Computed values

r2SCAN run on Al2Ir2NiMnV2 (P-4m2, #115) finished: mean interband ε2 from 800 to 2500 nm = 34
r2SCAN run on FeCo2NiSe6 (R3, #146) finished: nearest neighbours (Co–Se) = 2.36 Å, nearest neighbours (Ni–Se) = 2.40 Å, nearest neighbours (Fe–Se) = 2.42 Å
r2SCAN+rVV10 run on SnU2Na2Se6 (C2/m, #12) finished: theoretical band gap with spin-orbit coupling = 0.08 eV
r2SCAN run on Ga2ZnS4 (P-42m, #111) finished: mean electron mass = 0.25 electron masses